First-principles data

- BaPtSnGe2 (I4mm): DFT (r2SCAN) shear elastic modulus 37.7 GPa, Young's modulus 97.5 GPa, Poisson ratio 0.29, density ρ 8.42 g/cc, incompressibility K 79.1 GPa, universal anisotropy 0.02
- Ba2PdAgAl6 (R-3m): DFT (r2SCAN) worst-axis ρ0λ 34.7 ×10⁻¹⁶ Ω m²
- Cs4TeO5 (I4): r²SCAN shifted to the HSE06 gap direct absorption onset at α = 1 μm⁻¹ 4.11 eV, calculated optical absorption onset relative to Eg 0.63 eV, direct absorption onset at α = 10 μm⁻¹ 4.65 eV, absorption coefficient at 589 nm from direct transitions 0.00 per μm, ideal solar conversion efficiency of a 0.5 micron thick PV cell without phonon-assisted absorption 0.1 %
- Ag3Au2Zn2 (Immm): DFT (r2SCAN) density of electronic states at εF 0.31 per eV per atom
- KNa2Sn2Cl7 (Imm2): r²SCAN+rVV10 average partial charge on potassium by Bader partitioning 0.91 e, average partial charge on sodium by Bader partitioning 0.88 e, average partial charge on tin by Bader partitioning 1.32 e, average partial charge on chlorine by Bader partitioning -0.76 e
- Hf2Ti4Al3C3 (C2/c): DFT (r2SCAN) shear elastic modulus 112 GPa, Young's modulus 266 GPa, Poisson ratio 0.19, density ρ 6.35 g/cc, incompressibility K 140 GPa, universal anisotropy 0.13
- C2H14F2Fe2N2O10S2 (P-1): r²SCAN+U+rVV10 shifted to the HSE06 gap direct absorption onset at α = 1 μm⁻¹ 5.98 eV, calculated optical absorption onset relative to Eg 1.59 eV, direct absorption onset at α = 10 μm⁻¹ 7.76 eV, absorption coefficient at 589 nm from direct transitions 0.00 per μm, ideal solar conversion efficiency of a 0.5 micron thick PV cell without phonon-assisted absorption 0.0 %
- Na2NiO3 (Fddd): r²SCAN+U shifted to the HSE06 gap calculated optical absorption onset relative to Eg 0.21 eV, direct absorption onset at α = 10 μm⁻¹ 2.82 eV, absorption coefficient at 589 nm from direct transitions 0.00 per μm, ideal solar conversion efficiency of a 0.5 micron thick PV cell without phonon-assisted absorption 7.6 %
- Pb4Eu3BiO14 (R-3m): hybrid DFT (HSE06) calculated energy gap 2.39 eV
- Nb6AlSb (Pm-3): DFT (r2SCAN) normalized volume derivative of the magnetic moment, (V/M)(dM/dV) 1.25, incompressibility K 172 GPa
- AcRhH6 (R-3m): DFT (r2SCAN) dNN(Rh–H) 1.64 angstrom, dNN(Ac–H) 2.66 angstrom
- Sc3Mg3Ag2 (Pmmm): DFT (r2SCAN) plasma frequency 3.69 eV, rms Fermi velocity ⟨v_F²⟩^(1/2) 3.99 ×10⁵ m/s, ρ0λ product 15.5 ×10⁻¹⁶ Ω m², minimum plasma frequency 3.41 eV, maximum plasma frequency 4.15 eV, resistivity × MFP along the best axis 13.0 ×10⁻¹⁶ Ω m²
- V12AlSn3 (Pmmm): DFT (r2SCAN) plasma frequency 1.24 eV, rms Fermi velocity ⟨v_F²⟩^(1/2) 1.15 ×10⁵ m/s, ρ0λ product 39.9 ×10⁻¹⁶ Ω m², minimum plasma frequency 1.04 eV, maximum plasma frequency 1.44 eV, resistivity × MFP along the best axis 31.5 ×10⁻¹⁶ Ω m²
- La4CoBiSb (Cmcm): r²SCAN+rVV10 Bi 6s PDOS per atom integrated over occupied states 1.6, Bi 6s-band center vs. EF (occupied states) -10.91 eV, Bi 6p PDOS per atom integrated over occupied states 3.7, Bi 6p-band center vs. EF (occupied states) -2.46 eV, Sb 5s PDOS per atom integrated over occupied states 1.5, Sb 5s-band center vs. EF (occupied states) -9.27 eV
- Lu5GaS9 (P-1): DFT (r2SCAN) electron effective mass at 16° from the a axis 0.37 m_0, effective electron mass along a direction 3° from [010] 0.61 m_0, electron effective mass in a direction tilted 7 degrees from the perpendicular to the ab plane 1.4 m_0
- Pd5Si (Cmcm): DFT (r2SCAN) perceptual lightness L* 82, a* (CIELAB colour) 1, CIE b* 5, colour coordinate C* (CIELAB) 5
- Rb2SrCeS4 (P2/m): r²SCAN+rVV10 average volume per atom 29.4 Å³/atom
- IrV2Te6 (C2/m): DFT (r2SCAN) largest spin magnetic moment in an atom-centered sphere 1.91 Bohr magnetons
- RbTlS (Pnma): r²SCAN+rVV10 average electron effective mass 0.61 m_0
- C10H5N3O2 (Pna21): r²SCAN+rVV10 distance to the convex hull 488 meV atom⁻¹, cohesive energy Ec 5.33 eV per atom, density ρ 1.59 g/cc
- NbRhGe (P-6m2): DFT (r2SCAN) dNN(Rh–Ge) 2.48 angstrom, dNN(Nb–Rh) 2.86 angstrom
- Y3PdPt2InSn2 (Amm2): DFT (r2SCAN) Sn 5p PDOS per atom integrated over occupied states 2.9, Sn 5p-band center vs. EF (occupied states) -3.04 eV
- SrCo2Ga9 (P6/mmm): DFT (r2SCAN) average partial charge on strontium by Bader partitioning 1.40 e, average partial charge on cobalt by Bader partitioning -0.67 e, average partial charge on gallium by Bader partitioning -0.01 e
- Ni2PdGe4 (R-3m): DFT (r2SCAN) wavelength at the reflectance minimum 570 nm, reflectance at the dip 52 %
- LaRh2Ga5 (Immm): DFT (r2SCAN) calculated energy gap 0.00 eV
- BaCu2Sb2 (P4/nmm): DFT (r2SCAN) Sb 5p PDOS per atom integrated over occupied states 4.1, Sb 5p-band center vs. EF (occupied states) -2.89 eV
- La6P3OS2 (C2/m): r²SCAN+rVV10 volume-normalised absorption cross-section of a small spherical particle in water over 400–700 nm 9.6 μm²/μm³, volume-normalised absorption cross-section of a small spherical particle in water over 700–1350 nm 25 μm²/μm³
- PrZn2Al2 (I4/mmm): DFT (r2SCAN) (remark: metallic, and in good metals electrons carry most of the heat) electronic thermal conductivity from the Wiedemann–Franz law at 300 K 57 W/m·K, Pugh ratio (K/G) 1.50, speed of sound (longitudinal) 5.32 km s⁻¹, shear wave velocity 3.16 km s⁻¹, average elastic wave velocity vm 3.50 km s⁻¹, T_Debye 389 K, κ_min 0.90 W/m·K
- SrMg3Al (P21/m): DFT (r2SCAN) bulk modulus B0 33 GPa
- In2Sn5 (R-3m): DFT (r2SCAN) Sn 5p PDOS per atom integrated over occupied states 2.3, Sn 5p-band center vs. EF (occupied states) -3.20 eV
- Rb2LiLuF6 (Fm-3m): r²SCAN+SOC magnitude of the valence-band spin splitting 0.00 meV, valence-band spin-splitting coefficient α 0.00 eV Å, SOC-induced conduction-band spin splitting 0.00 meV, spin-splitting parameter α of the conduction band 0.00 eV Å
- BiScO4 (Cmmm): DFT (r2SCAN) elastic modulus c11 394 GPa, elastic modulus c12 6.7 GPa, elastic modulus c13 124 GPa, elastic modulus c22 298 GPa, elastic modulus c23 115 GPa, elastic modulus c33 344 GPa